Simulation summary

DFT (LDA) run on MoNbAl2 in P4/mmm finished: ΔEf = -0.18 eV atom⁻¹
DFT (r2SCAN) run on Zn2Ge3O8 in C2/m finished: ΔEf = -1.75 eV atom⁻¹
PBEsol+D3(BJ) run on SiGeO4 in P1 finished: computed band-gap energy = 4.43 eV
hybrid DFT (HSE06) run on In2Ga2Se3S in Pm finished: formation energy referenced to the P21/m phases of InGaS2 and InGaSe2 = 1.02 meV/atom